UAs (Pm-3m): calculated and measured properties

### Bulk modulus
| source | value | notes |
|---|---|---|
| MACE-MPA-0 (machine-learned potential) | 103.4 GPa | calculated |
| DFT-LDA | 117.5 GPa | calculated |
| rVV10 | 92.59 GPa | calculated |
| r2SCAN meta-GGA | 102.1 GPa | calculated |
| DFT (PBEsol) | 112.2 GPa | calculated |
| SevenNet-l3i5 (machine-learned potential) | 100.9 GPa | calculated |
| lab | 121.6 GPa | 8-coordinate, high-pressure phase |